Computed values

formula & case & theory & remark & result \\
\hline
amorphous SiO2 with 4.1 OH per nm² & reaction O-H* + HfCp(NMe2)3 → O-Hf(C5H5)(NMe2)2* + HNMe2 (HfCp(NMe2)3 = (cyclopentadienyl)tris(dimethylamido)hafnium) at a full inhibitor layer of benzotriazole (bound by benzotriazole + OH* → C6H4N3* + H2O; 2.1 per nm²), less one molecule per cell,, 1.45 nm² cell & optB88-vdW//r2SCAN+rVV10 & not checked against measurements; one patch of a glass that a learned potential made; the reference layer relaxed to a lower form; the slab has a lower form & reaction energy from the separated reactants to the adsorbed products -1.89 eV; reaction energy to the fully separated products, referenced to the separated reactants -1.55 eV \\
the gas-phase dissociation WSCl → WCl + S & - & CCSD(T)//ωB97X-D3(BJ) & not checked against measurements & bond dissociation energy at 0 K 5.58 eV \\
Ru(0001) slab with an ordered (2×2) overlayer of O adatoms in threefold hcp positions (¼ monolayer) & Co atom (bonded to 10 C) of intact adsorbed CoCp2, adsorbed at a surface density of 0.99 × 10¹⁴ per cm² & r2SCAN ΔSCF on r2SCAN+rVV10 geometries & not checked against measurements; less sure for a transition metal in a compound & core-level Co 2p3/2 binding-energy shift (relative to Co bonded to 7 C in gaseous CoCp(CO)2, after adding the adsorbate-free surface's work function) -1.74 eV; initial-state part of the Co 2p3/2 shift (relative to Co bonded to 7 C in gaseous CoCp(CO)2, after adding the adsorbate-free surface's work function) 1.74 eV; final-state (screening) part of the Co 2p3/2 shift (relative to Co bonded to 7 C in gaseous CoCp(CO)2, after adding the adsorbate-free surface's work function) -3.48 eV \\
OSG (SiCOH) with one methyl group per three Si atoms (modeled as Si30C10O55H30) & reaction Si-CH3 + NH3 → Si-NH2 + CH4 of one molecule with one Si-CH3 bond, final state of the reaction at one representative bond, initial d(Si–C) = 1.83 Å, attacked Si bound to 3 O + 1 C, leaving C to 3 H + 1 Si, initial angles to the bond at C = 110°, 111°, 111° & r2SCAN+rVV10 & the glass is a bond-switching model & separation between the Si under attack and the incoming molecule's N 1.69 Å \\
an isolated pair of neutral Al and Fe atoms & lowest electronic state found, classical scattering by the repulsive part of the potential, by centre-of-mass energy & scalar-relativistic r2SCAN & not checked against measurements & momentum transfer cross-section σmt at a collision energy of 100 eV 2.87 Å²; momentum transfer cross-section σmt at a collision energy of 300 eV 1.70 Å²; momentum transfer cross-section σmt at a collision energy of 1000 eV 0.799 Å²; momentum transfer cross-section σmt at a collision energy of 3000 eV 0.364 Å² \\
α-beryllia & As substitutional on O, net charge -1 per defect, number density 1 x 10^20/cm^3, scattering by free charge carriers excluded & HSE06 (partly with r2SCAN force constants) + T-matrix and Boltzmann transport & the same calculation in r2SCAN missed its lab check on dopants that give free carriers; the defect's scattering is probably a little low; the change in the bonds probably reaches beyond the atoms calculated & in-plane (⊥ c) lattice thermal conductivity at room temperature 137 W m⁻¹ K⁻¹; κph(300 K) along c 147 W m⁻¹ K⁻¹ \\
reaction of Br2 with GeH2(GeH3)2 in water to give HBr and GeHBr(GeH3)2 & 1 M in pure H2O, no dissociation, no explicit solvent waters & PBE0-D3(BJ)/SMD//B3LYP-D4 & checked against only a few measurements & Gibbs free energy of reaction at 25 °C -189.5 kJ/mol \\
amorphous In-Zn-O with In:Zn = 1:5 & Zn atom (bonded to 4 O; 3.94 Å from the defect) at interstitial H (charge -1; as H on metal; nearest metals Zn at 1.6 Å, Zn at 1.7 Å, Zn at 2.7 Å, Zn at 2.8 Å and In at 2.8 Å) & HSE06 on r2SCAN geometries & such values missed their lab check; a learned potential made the glass; usually not the lowest form at this charge & electric quadrupole interaction constant C_Q(⁶⁷Zn) 25.5 MHz \\
amorphous Si3N4 with 4.3×10¹⁴ cm⁻² NH2 and 4.3×10¹⁴ cm⁻² NH & reaction [C5H7O2]* + HfCp2Cl2 → Cl* + [C5H7O2]Hf(C5H5)2Cl (HfCp2Cl2 = dichlorobis(cyclopentadienyl)hafnium) at a full inhibitor layer of acetylacetone (enol) (bound by Hacac + NH2* → C5H7O2* + NH3; 3.4 per nm²), less one molecule per cell,, 1.16 nm² of surface per supercell & ωB97M-V//r2SCAN+rVV10 & not checked against measurements; a higher saddle may lie on the way; from a constrained structure, not a true saddle; its edge-sharing tetrahedra may be unusually reactive; one patch of a glass that a learned potential made; the slab has a lower form & TS energy relative to separated reactants 2.61 eV; activation barrier from the adsorbed state 3.73 eV \\
clean (100)-oriented TiN surface & reaction [C2H3O2]* + Ru(tmm)(CO)3 → [C2H3O2]Ru(tmm)(CO)2* + CO (Ru(tmm)(CO)3 = tricarbonyl(trimethylenemethane)ruthenium) at a full inhibitor layer of acetic acid (bound by AcOH → C2H3O2* + ½ H2; 5.6 per nm²), less one molecule per cell,, surface cell area 1.78 nm², p = 10 Pa & transition-state theory on rev-vdW-DF2//r2SCAN+rVV10 & not checked against measurements; an upper limit; from a constrained structure, not a true saddle; other bonds change too; the true top may be higher; with estimated vibrations & Arrhenius activation energy referenced to the adsorbed state at 250 °C 2.10 eV; log10(k/s⁻¹) from the adsorbed state at 250 °C -7.1; log10 of the reaction probability per surface collision at 250 °C -17.2 \\
bare Si(100), with buckled dimers (p(2×2)) & Hf atom (in C9H24HfN3; bonded to 3 N, and to Si of the surface) of the adsorbed product of the step Hf(NEtMe)4 → Hf(NEtMe)3* + NEtMe*, coverage 0.85 per nm² & r2SCAN ΔSCF on r2SCAN+rVV10 geometries & not checked against measurements; the product may have lower forms; less sure, as electrons probably drifted into a level that the hole pulls down; less sure for a transition metal in a compound & ΔBE(Hf 4f7/2) vs. Hf bonded to 4 N in Hf(NEtMe)4(g) 0.73 eV; final-state (screening) part of the Hf 4f7/2 shift (relative to Hf bonded to 4 N in gaseous Hf(NEtMe)4) -1.92 eV \\
amorphous Al2O3 surface bearing 7.2 OH groups per nm² & reaction FC6H4NH2 → C6H5FN* + H* (by N-H scission), surface cell area 1.11 nm², p = 10 Pa & transition-state theory on optB88-vdW//r2SCAN+rVV10 & r2SCAN+rVV10 missed its lab check on sticking probabilities; one patch of a glass that a learned potential made; the slab has a lower form; with estimated vibrations & log10(k/s⁻¹) from the adsorbed state at 250 °C 2.3 \\
Cr_Hf in free-standing monolayer 1T-HfSe2 & - & r2SCAN+rVV10 & - & ground-state charge for electron chemical potential at midgap -1 e \\
HF2⁻-mediated Si–N bond breaking in the Si(NHSiH3)(NH2)2-NHSiH3 cluster model of silicon nitride in water & plus 3 explicit H2O, etchant conc. 1 M, proceeding associatively & r2SCAN-D4/SMD//B3LYP-D4 & this method missed its lab check; in ωB97M-V/SMD it lies below a neighboring minimum, so is no barrier from that side & ΔG‡ for H transfer via TS3 measured from the separated reactants at 25 °C 23.9 kJ/mol \\
amorphous In-Zn-O with In:Zn = 1:1 & In atom (bonded to 5 O; 2.73 Å from the defect) at interstitial H (charge +1; as a hydroxyl; nearest metals In at 2.5 Å, In at 2.7 Å, In at 2.7 Å, Zn at 2.8 Å and Zn at 2.9 Å) & HSE06 on r2SCAN geometries & such values missed their lab check, which had only other elements; a learned potential made the glass; includes a lasting rearrangement of the glass; the sign means little, as η is near 1 & ¹¹⁵In NMR quadrupolar coupling parameter C_Q -227 MHz \\
gas-phase formation of TiCl3I and HCl from TiCl4 and HI by protonolysis & - & PW6B95-D3(BJ)//ωB97X-D3(BJ) & the same calculation in ωB97M-V missed its lab check on transition metals' reaction enthalpies & reaction enthalpy ΔHr (298 K) 7.7 kJ/mol \\